Calculated properties

With r2SCAN on r2SCAN+rVV10 geometries, we obtain for one He atom in amorphous Hf₂Si₂O₅N₂ network (lowest-energy site in one cell, centered 2.69 Å from the nearest atom of the pristine glass, shortest contact He–O 2.70 Å) (remark: not checked against measurements; a learned potential made the glass) a solution energy (relative to the free gas, negative if bound) of 0.04 eV.

With HSE06 on r2SCAN geometries, we obtain for a single Ga interstitial in low-density amorphous SiO₂ (charge 0 e, most stable site in each amorphous cell, cell-averaged) (remark: not checked against measurements; the glass is a bond-switching model) a solution energy relative to an isolated Ga atom of -0.11 eV.

Calculations on Cd at an interstitial site (Cdᵢ) in tetragonal Nb₄N₃ (space group I4/mmm) with optB86b-vdW on r2SCAN geometries (remark: not checked against measurements) yield a heat of solution of Cd from bulk cadmium of 6.70 eV.

Calculations on F bound to the Ta vacancy in hexagonal TaB₂ (space group P6/mmm) (F (1 B neighbours), off-lattice host B, energy incl. vacancy formation, F delivered from HF with H₂ released, μ_Ta = pure Ta) with PBEsol on rescaled r2SCAN geometries (remark: not checked against measurements; the real crystal is probably full of vacancies, unlike this ideal one) yield an E_sol (no ZPE) of 3.13 eV and a zero-point-corrected dissolution energy (zero-point term from r²SCAN) of 3.11 eV.

Calculations on C bound to the Si vacancy in hexagonal NbSi₂ (space group P6₂22) (C coordinated by 3 Si, vacancy formation energy included, C from CH₄ releasing H₂, removed Si referenced to elemental Si) with PBEsol on rescaled r2SCAN geometries (remark: not checked against measurements) yield an E_sol (no ZPE) of 5.12 eV and a zero-point-corrected dissolution energy (zero-point term from r²SCAN) of 4.56 eV.

Calculations on interstitial Pt in amorphous ZrB₂ (geometry-optimized from the largest cavities, site average) with r2SCAN (remark: not checked against measurements; a learned potential made the glass) yield an insertion energy relative to bulk Pt of -0.88 eV.

With optB86b-vdW on r2SCAN geometries, we obtain for Ge on the vanadium site (Ge_V) in trigonal V₂N (space group P-31m) (element-rich limits at μi = μi(pure element) or where a vacancy formation energy reaches zero, other compounds neglected) (remark: not checked against measurements) a Ge impurity formation energy in the V-rich limit, referenced to bulk Ge of 3.42 eV and a Ge impurity formation energy in the N-rich limit, referenced to bulk Ge of 1.77 eV.

Calculations on interstitial V in Ni2Si (space group Pnma) with r2SCAN (remark: not checked against measurements; it pushes an atom of Ni off its site) yield a heat of solution of V from bulk vanadium of 3.35 eV.

With DD-PBE0 on r2SCAN geometries, we obtain for an extra Ti atom in organosilicate glass (SiCOH) with one methyl group to each Si (charge +1, Fermi level at mid-gap, mean over cells' lowest sites) (remark: not checked against measurements; the glass is a bond-switching model) a solution energy relative to an isolated Ti atom of -2.84 eV.

Calculations on Ru on the Ni site (Ru_Ni) in cubic Ni₃Si (space group Pm-3m) with PBEsol on r2SCAN geometries (remark: not checked against measurements) yield a heat of solution of ruthenium (references: bulk Ru and bulk Ni) of 0.99 eV.

Calculations on Li on the Al site (Li_Al) in cubic RhAl (space group Pm-3m) with r2SCAN (remark: not checked against measurements; may not be converged with the cell's size) yield a heat of solution of lithium (references: bulk Li and bulk Al) of 0.51 eV.

Calculations on interstitial Ni in amorphous Nb₂O₅ (q = +1 e, Fermi level in mid-gap, arithmetic mean over the global-minimum sites of the cells) with HSE06 on r2SCAN geometries (remark: not checked against measurements; a learned potential made the glass; charge or spin leaves the guest in some cells; the glass settled further in some cells) yield a solution energy relative to an isolated Ni atom of -4.36 eV.

With r2SCAN, we obtain for O trapped at a vacancy of C in Ti3SiC2 (space group P63/mmc) (O next to 6 Ti, including the vacancy's formation, O taken from H2O with release of H2, removed C referred to the pure element) (remark: not checked against measurements) an E_sol (no ZPE) of -0.99 eV and an E_sol (with ZPE) of -1.21 eV.

With r2SCAN, we obtain for Li at an interstitial site (Liᵢ) in hexagonal Ta₅N₆ (space group P6₃/mcm) (remark: not checked against measurements; the ideal crystal is unstable in this method) a heat of solution of Li from bulk lithium of -1.02 eV.

With r2SCAN+rVV10 on r2SCAN geometries, we obtain for one extra Ba atom in porous carbon-doped silicon oxide (SiCOH) with two methyl groups for each three Si (charge 0 e, most stable site in each amorphous cell, cell-averaged) (remark: not checked against measurements; the glass is a bond-switching model) an insertion energy relative to bulk Ba of -0.27 eV and a solution energy relative to an isolated Ba atom of -2.46 eV.

Calculations on one Au atom dissolved in the fluorosilicate dielectric (SiOF) with 7% F (q = -1 e, Fermi level in mid-gap, arithmetic mean over the global-minimum sites of the cells) with r2SCAN (remark: not checked against measurements; the glass is a bond-switching model) yield an insertion energy relative to bulk Au of 3.78 eV and a solution energy relative to an isolated Au atom of 0.35 eV.

Calculations on I at an interstitial site (Iᵢ) in trigonal Ni₂Al₃ (space group P-3m1) (I at its most stable position, relative to I2 gas) with r2SCAN+rVV10 on rescaled r2SCAN geometries (remark: not checked against measurements; the lowest interstitial has a host atom off its site, which may take a high barrier to reach; in the undisturbed crystal it would dissolve less, bind to vacancies much more strongly and perhaps move faster) yield an E_sol (no ZPE) of 4.13 eV and a zero-point-corrected dissolution energy (zero-point term from r²SCAN) of 4.15 eV.

Calculations on W on Al's site in PtAl2 (space group Fm-3m) (rich limits set by the pure elements or spontaneous vacancies, ignoring other compounds) with RPBE on r2SCAN geometries (remark: not checked against measurements) yield a W impurity formation energy in the Pt-rich limit, referenced to bulk W of 1.26 eV and a W impurity formation energy in the Al-rich limit, referenced to bulk W of 2.58 eV.

Calculations on Sb on C's site in HfC (space group Fm-3m) (rich limits set by the pure elements or spontaneous vacancies, ignoring other compounds) with optB86b-vdW on r2SCAN geometries (remark: not checked against measurements) yield a Sb impurity formation energy in the Hf-rich limit, referenced to bulk Sb of 4.68 eV and a Sb impurity formation energy in the C-rich limit, referenced to bulk Sb of 6.09 eV.

With r2SCAN, we obtain for interstitial He in TiAlN2 (space group I41/amd) (most stable site, He next to 2 Ti and 4 N and 2 Al, He taken from He gas) (remark: not checked against measurements) an E_sol (no ZPE) of 5.19 eV and an E_sol (with ZPE) of 5.36 eV.

With PBE0-D3(BJ) on r2SCAN+rVV10 geometries, we obtain for one He atom in amorphous As₂Se₃ network (lowest-energy site in one cell, centered 3.1 Å from the nearest atom of the pristine glass, shortest contact He–As 3.20 Å) (remark: not checked against measurements; a learned potential made the glass) a solution energy (relative to the free gas, negative if bound) of 0.00 eV.

Calculations on Cl bound to the C vacancy in trigonal Ta₂C (space group P-3m1) (Cl coordination: 6 Ta, incl. E_f(V_C) vs. elemental C, Cl source: HCl, H₂ released) with r2SCAN (remark: not checked against measurements) yield an E_sol (no ZPE) of 5.62 eV and an E_sol (with ZPE) of 5.64 eV.

With PBEsol on r2SCAN geometries, we obtain for a single Sn impurity in phosphosilicate glass at 1 P : 8 Si (q = +2 e, Fermi level in mid-gap, arithmetic mean over the global-minimum sites of the cells) (remark: not checked against measurements; the glass is a bond-switching model) an insertion energy relative to bulk Sn of 2.17 eV and a solution energy relative to an isolated Sn atom of -1.40 eV.

With RPBE on rescaled r2SCAN geometries, we obtain for the S–vacancy complex in hexagonal Ti (space group P6₃/mmc) (S neighboring 10 Ti, incl. vacancy formation, μ_S from S₂(g)) (remark: not checked against measurements) an E_sol (no ZPE) of -1.28 eV and a zero-point-corrected dissolution energy (zero-point term from r²SCAN) of -1.25 eV.

Calculations on Cu on Nb's site in NbAl3 (space group I4/mmm) (rich limits set by the pure elements or spontaneous vacancies, ignoring other compounds) with r2SCAN (remark: not checked against measurements) yield a Cu impurity formation energy in the Nb-rich limit, referenced to bulk Cu of 2.55 eV and a Cu impurity formation energy in the Al-rich limit, referenced to bulk Cu of 0.63 eV.

With RPBE on rescaled r2SCAN geometries, we obtain for B trapped at a vacancy of Ti in Ti2AlN (space group P63/mmc) (B next to 4 Al and 5 Ti, one Al atom moved from its own site to a site of Ti, including the vacancy's formation, B taken from B2H6 with release of H2, removed Ti referred to the pure element) (remark: not checked against measurements) an E_sol (no ZPE) of 4.18 eV and a zero-point-corrected dissolution energy (zero-point term from r²SCAN) of 3.80 eV.

With r2SCAN, we obtain for Sn on the Ta site (Sn_Ta) in tetragonal Ta₄N₅ (space group I4/m) (element-rich limits at μi = μi(pure element) or where a vacancy formation energy reaches zero, other compounds neglected) (remark: not checked against measurements) a Sn impurity formation energy in the Ta-rich limit, referenced to bulk Sn of 5.08 eV and a Sn impurity formation energy in the N-rich limit, referenced to bulk Sn of 3.12 eV.

With PBEsol on r2SCAN geometries, we obtain for K on the Al site (K_Al) in cubic NiAl (space group Pm-3m) (element-rich limits at μi = μi(pure element) or where a vacancy formation energy reaches zero, other compounds neglected) (remark: not checked against measurements) a K impurity formation energy in the Ni-rich limit, referenced to bulk K of 4.65 eV and a K impurity formation energy in the Al-rich limit, referenced to bulk K of 5.77 eV.

With PBEsol on r2SCAN geometries, we obtain for an extra Mg atom in amorphous ZrB2 (relaxed from the largest voids, mean over sites) (remark: not checked against measurements; a learned potential made the glass) an insertion energy relative to bulk Mg of 1.08 eV.

With DD-PBE0 on r2SCAN geometries, we obtain for an extra Sn atom in amorphous SiO2 with one OH group to six Si (charge +1, Fermi level at mid-gap, mean over cells' lowest sites) (remark: not checked against measurements; the glass is a bond-switching model) a solution energy relative to an isolated Sn atom of -1.75 eV.

With r2SCAN+rVV10 on rescaled r2SCAN geometries, we obtain for the Cl–vacancy complex in cubic Nb (space group Im-3m) (Cl coordinated by 5 Nb, vacancy formation energy included, Cl from HCl releasing H₂) (remark: not checked against measurements) an E_sol (no ZPE) of 1.75 eV and a zero-point-corrected dissolution energy (zero-point term from r²SCAN) of 1.73 eV.

Calculations on interstitial Ni in amorphous MgAl₂O₄ (q = +2 e, Fermi level in mid-gap, arithmetic mean over the global-minimum sites of the cells) with DD-PBE0 on r2SCAN geometries (remark: not checked against measurements; a learned potential made the glass) yield a solution energy relative to an isolated Ni atom of -3.04 eV.